First-principles data

crystal, space group, system, method, remark, result
rock-salt titanium nitride, Fm-3m, "+2% (111) biaxial strain, out-of-plane dimension fixed", GFN1-xTB (tight binding), without LO-TO splitting, highest Γ-point phonon frequency 254 cm⁻¹
monoclinic HfMg2O4, C2/m, -, SCAN+rVV10, doubtful: it includes the strain energy of another functional's geometry, ΔH_f -3.37 eV per atom
tetragonal CuNi4Rh3, P4/mmm, -, DFT-PBEsol, -, C13 203.8 GPa; C33 285.4 GPa; C44 159.3 GPa; maximum atom-resolved spin moment 0.144 μ_B; Poisson's ratio (Voigt–Reuss–Hill average) 0.307; isotropic aggregate V_P 5.964 km/s
HfZrSi2O8, I-4, +2.4% biaxial strain in the (001) plane, DFT-PBEsol, -, atomic volume 10.0 Å^3/atom
cubic InPt2Zr, Fm-3m, -, DFT-HSE06, -, DOS near E_F (about ±0.2 eV) 0.449 states/eV per atom; Fermi velocity averaged over the Fermi surface 7.339 10⁵ m/s
monoclinic Mg2Pd3Sb, C2/m, -, DFT-r2SCAN, -, a-axis length 7.870 Å; unit-cell parameter b 4.555 Å; c-axis length 5.548 Å; calculated density 8.176 g cm⁻³; average nearest-neighbor distance 2.743 Å; mean nearest-neighbour (NN) distance of antimony for a coordination number of 8 2.785 Å
Ba2SeH2, P-3m1, -, DFT-PBEsol, -, calculated minimum direct energy gap 2.167 eV
orthorhombic Ag3Cd2, Immm, -, SevenNet-l3i5 (machine-learned potential), -, atomic volume 19.2 Å^3/atom
AuZnGa, P-62m, -, DFT-HSE06, -, calculated energy gap 0.00 eV
orthorhombic Ga2TaZr3, Fmm2, -, DFT-PBEsol, -, G_H 76.06 GPa; modulus of elasticity (Hill average) 192.0 GPa; direction-averaged ω_p 3.729 eV; ρ_0λ averaged over transport directions 13.33 10⁻¹⁶ Ω m²; Poisson's ratio (Voigt–Reuss–Hill average) 0.262; isotropic aggregate V_P 5.190 km/s
tetragonal CGa4N2O, I-42m, -, r²SCAN+D4, -, static dielectric constant 11.2
monoclinic AuInPd4, C2/m, external pressure of 3 GPa, WC, -, DOS near E_F (about ±0.2 eV) 0.479 states/eV per atom